First-principles data

Within harmonic transition-state theory on rev-vdW-DF2, the reaction CH3CH2OH* → CH3CH2O* + H* on Ru(0001) precovered with 4.9 C2H5 per nm² (1.02 nm² cell) (remark: this method missed its lab check on clean surfaces' barriers; the layer has a lower arrangement that the search missed; the layer rearranges into a lower form than its reference; the search may have missed a lower arrangement of the layer; any barrier to entering the layer is left out) is found to have a log₁₀ of the reaction probability per gas-surface collision at 300 °C, without blocking by the layer of -1.7.